Calculated properties

crystal  space group  theory  result
hexagonal LaAl2C  P6222  PBE  ρ_calc 4.813 g/cm³; mean nearest-neighbour (NN) spacing 2.368 Å; a 5.437 Å; c 8.283 Å; ⟨d⟩ from the C site to its 4 NNs 2.142 Å
W3TiS4Se4  P-6m2  PBE+D3(BJ)  ρ_calc 7.700 g/cm³; mean nearest-neighbour (NN) spacing 2.475 Å; a 3.251 Å; c 24.59 Å; ⟨d⟩ from the Ti site to its 6 NNs 2.412 Å